| Compound | Space group | System | Functional | Result |
|---|---|---|---|---|
| orthorhombic Mo3Mn3B8 | Pmm2 | (1 1 0) surface plane | DFT-r2SCAN | specific surface energy 2.1 J/m2 |
| hexagonal BaPb3O4 | P-62c | (21-30) surface plane | DFT-r2SCAN | specific surface energy 0.4 J/m2 |
| wurtzite-derived Mg2SbN3 | Cmc21 | temperature: 300 | Boltzmann equation in PET-MAD, on a structure that the potential relaxed and DFT didn't | off-diagonal fraction κOD/κL at 300 K (phonon Boltzmann transport, MLFF) 0.41 %; four-phonon scattering rate normalized to the total rate for heat-carrying phonons at 300 K (BTE with MLP force constants) 2.2 %; mean free path above which phonons carry half of the heat at 300 K (Boltzmann transport, machine-learned potential) 237.4 nm; lattice thermal conductivity κa at 300 K (Boltzmann transport, ML potential) 36.39 W/m-K; κph,b (300 K, MLIP + BTE) 42.55 W/m-K; κL along c at 300 K (MLIP-BTE) 47.22 W/m-K |
| tetragonal Ca4LaTe5 | I4/mmm | - | DFT-PBEsol | formation energy per atom -1.6 eV/atom |
| monoclinic Gd3SbO3 | C2/m | (3 1 -2) surface plane | DFT-r2SCAN | specific surface energy 0.9 J/m2 |
| monoclinic Li3SbO4 | P2/c | - | DFT-r2SCAN | magnetization M 0.0 Bohr magnetons per atom |
| A15 Mo3Ga | Pm-3n | (211) surface | DFT-r2SCAN | specific surface energy 2.9 J/m2 |
| monoclinic NpRu6Al5 | C2/m | - | r2SCAN, with independent particles | film extinction coefficient at 193 nm 1.87; 193 nm refractive index (RI) of the film 2.09; absorber thickness for OD = 3 at λ = 193 nm 56 nm |
| monoclinic Rb2WO4 | C2/m | - | DFT-r2SCAN | magnetization M 0.0 Bohr magnetons per atom |
| rhombohedral BaGa2As2O7 | R32 | (0001) surface plane | DFT-r2SCAN | ionization potential (IP) 4.5 eV |
| tetragonal Cd4BeSe5 | I-4 | - | perturbation theory (r2SCAN) | high-frequency dielectric constant used as input to AMSET 6.4 |
| alpha-AgGaO2 | R-3m | temperature: 300 | DFT-HSE06 | largest principal value of the lattice thermal conductivity tensor at 300 K (HSE06, phonon BTE) 28.98 W/m-K; directionally averaged lattice thermal conductivity κL of the isotopically pure crystal at 300 K from the HSE06 phonon BTE 22.72 W/m-K; proportion of heat-carrying phonon scattering due to 4-phonon interactions at 300 K (Peierls-Boltzmann equation, HSE06 hybrid functional) 13.3 %; thermal-conductivity-weighted median phonon mean free path at 300 K from HSE06 BTE calculations 46.4 nm; lattice thermal conductivity along the a axis at 300 K from the Boltzmann transport equation with HSE06 19.16 W/m-K; b-axis lattice thermal conductivity at 300 K (HSE06, phonon BTE) 19.16 W/m-K |
| BaAgZn | P63/mmc | (10-13) surface | DFT-r2SCAN | specific surface energy 0.6 J/m2 |
| orthorhombic Cs2Mg3Te4 | Ibam | - | DFT-r2SCAN | magnetization M 0.0 Bohr magnetons per atom |
| tetragonal CaCo2As2 | I4/mmm | (0 0 1) surface plane | DFT-r2SCAN | work function Φ 1.9 eV |
| PdPtTe3 | R-3m | - | r2SCAN+rVV10 | average volume per atom 24 Å3/atom |
| trigonal Pb2La4I2Cl | P-3m1 | - | DFT-r2SCAN | λep⟨(ħω)²⟩ with the r²SCAN functional 43 meV²; ω_log (r2SCAN) 9.3 meV |
| rhombohedral Ca2Rh3Au | R-3m | - | DFT-r2SCAN | formation energy per atom -0.5 eV/atom |
| rhombohedral SnGeO3 | R-3 | - | HSE06+D3 | calculated Eg (direct) 3.86 eV; calculated Eg^SOC 2.60 eV; density 5.60 g/cm^3; decomposition energy ΔEd (compound minus competing phases) 20 meV per atom |
| tetragonal TbPO4 | I41/amd | - | DFT-r2SCAN | B0 154 GPa |
| tetragonal Al2GeSe | I-42d | - | DFT-HSE06 | calculated Eg (direct) 2.01 eV; density 3.59 g/cm^3; decomposition energy ΔEd (compound minus competing phases) 13 meV per atom |
| NaCl-type PaC | - | - | the bands' velocities (r2SCAN, with PBEsol's spin-orbit correction) | r²SCAN intraband plasma frequency with spin-orbit coupling correction, if any 5.43 eV |
| orthorhombic Y5Al2O2 | Imma | - | DFT-r2SCAN | B0 74 GPa |
| tetragonal AuInSe2 | I-42m | gap: HSE06, wavelength: 248, thickness: 500 | an independent-particle absorption spectrum (r2SCAN, shifted to HSE06's gap) | calculated optical absorption edge minus bandgap 0.42 eV; RI at 248 nm 3.12; birefringence Δn at 248 nm 0.399 |